Mg4HgSe5 (R-3m) was studied in r²SCAN, where its strong-absorption onset (α = 10 μm⁻¹) equals 2.446 eV, its reflectivity at 589 nm equals 28.13 %, its optical constant n at 589 nm equals 3.250, its extinction coefficient at 589 nm equals 0.162, its optical constant n at 193 nm equals 1.970 and its extinction coefficient at 193 nm equals 1.798.
Within MS0, WCrSi$_4$C$_6$ (P3m1) (ε$_{biax}$ = +2.4% in the (0001) plane, all other strains zero) is found to have a density of states within about 0.4 eV of the Fermi energy of 0.183 states/eV per atom, a near-E$_F$ spin polarization of 15.48 % and a max. atomic spin moment m$_s$ of 2.167 μ_B.
Y$_3$AsS$_3$ (Cm) (lattice fixed to that of In$_3$AsS$_3$) was studied in GGA-PBEsol (remark: doubtful), where its hole effective mass (harmonic mean over directions) equals 1.621 m₀.
Within PET-MAD-S 1.6 (machine-learned potential), Sc$_3$S$_4$ (Cmmm) is found to have a B$_0$ of 73 GPa.